First-principles data

formula & space group & theory & magnetization M [μB/atom] \\
\hline
tetragonal TiCaAs & P4/nmm & r2SCAN & 0.00 \\
tetragonal VTlRb2OF5 & I4mm & r2SCAN+U & 0.10 \\
m = 4 monophosphate tungsten bronze W2O8P & - & r2SCAN+U & 0.09 \\
Ag2NiBr6 & P21/c & r2SCAN+U+rVV10 & 0.00 \\
Ti4Au2In5 & P2/m & r2SCAN & 0.00 \\
orthorhombic CoCs3I5 & Pnma & r2SCAN+U+rVV10 & 0.00 \\
triclinic PuPbLi2Br8 & P-1 & r2SCAN+U & 0.33 \\
CaYMg & I4mm & r2SCAN & 0.00 \\
FrGdZnTe3 & Cmcm & r2SCAN+rVV10 & 0.00 \\
orthorhombic Yb2BiO6As & Cmc2_1 & r2SCAN & 0.03 \\
monoclinic SnFeF4 & P2_1/c & r2SCAN+U & 0.00 \\
K3LaPu2Se6 & C2/m & r2SCAN+rVV10 & 0.00 \\